* CaLaCrVO₆ [Pc]: r²SCAN+U absolute value of the nuclear quadrupole coupling constant of lanthanum 50.5 MHz, maximum lanthanum nuclear quadrupole resonance (NQR) frequency 10.6 MHz, zz component of the Cr electric-field-gradient tensor in its principal axis system 2.70 ×10²¹ V/m², electric field gradient asymmetry η at the chromium nucleus 0.50, absolute value of the nuclear quadrupole coupling constant of chromium 9.79 MHz, maximum chromium nuclear quadrupole resonance (NQR) frequency 5.09 MHz
* Ba₂ZnSnN [P2₁/m]: r²SCAN+rVV10 calculated E_g 0.0 eV